First-principles data

[SevenNet-0 (machine-learned potential)] ordered PbS0.25Se0.5Te0.25 (Cmmm): shear modulus (VRH average) = 18.81 GPa, E_VRH = 49.03 GPa, Poisson's ratio (Voigt–Reuss–Hill average) = 0.303, aggregate compressional wave velocity V_P = 2.931 km s⁻¹, v_t (polycrystal) = 1.557 km s⁻¹, Debye temperature from elastic wave velocities = 165.5 K
[GGA-PBEsol] CaSr2 (I4/mmm): formation energy per atom = 0.01 eV per atom